DFT results

B20 cobalt monosilicide (001) (space group P213), 4.4 Å slab by MS2 -> work function 4.64 eV [expt.: CoSi (P213): work function 4.87 eV (polycrystal)]
hcp Ag (space group P63/mmc), (10-10) surface, 12.3 Å film by DFT (PBEsol) -> work function 4.53 eV [expt.: Ag (fcc, Fm-3m): work function 4.26 eV]
As2 Co1 Fe1 (010) (space group Pmn21), 10.4 Å slab by DFT (PBEsol) (remark: doubtful) -> work function 4.78 eV
half-Heusler MgPtSb (110) (space group F-43m), 6.7 Å slab by DFT (PBE) -> work function 4.31 eV
C2Si (space group P3m1), (11-20) surface, 7.4 Å film by DFT-LDA -> work function 5.13 eV
ThRhSi3 (space group I4mm), (100) surface, 6.4 Å film by r²SCAN+SOC -> work function 3.86 eV
alpha-ZrSi (space group Pnma), (010) surface, 3.8 Å film by DFT (PBEsol) -> work function 3.91 eV
Ga1 Ge1 Mn1 (100) (space group P4/nmm), 3.9 Å slab by r2SCAN meta-GGA -> work function 4.37 eV
Ni2GeSi, (100) film, about 9 Å thick, with Pd for the outermost Ge by DFT (PBEsol) -> work function 4.88 eV
Co1 Ni1 Si4 (11-20) (space group R-3m), 5.6 Å slab by DFT (PBE) -> work function 5.00 eV
Heusler LiPd2Ga (110), 4.2 Å slab by DFT (PBEsol) -> work function 4.22 eV
L12 AuCu3 (space group Pm-3m), (111) surface, 10.7 Å film by DFT (PBEsol) -> work function 5.02 eV
Ge2 Si1 (space group I4/mmm), atomically thin sheet, 3 ML by DFT-LDA -> work function 4.71 eV
Zr3TiN2 (space group Amm2), (010) surface, 15.4 Å film by DFT (PBE) -> work function 3.35 eV
C2 Nb1 Ta1 (11-20) (space group P-6m2), 7.3 Å slab by DFT-LDA -> work function 4.38 eV
NbAsP (space group C2/m), (100) surface, 4.0 Å film by DFT (PBE) -> work function 4.36 eV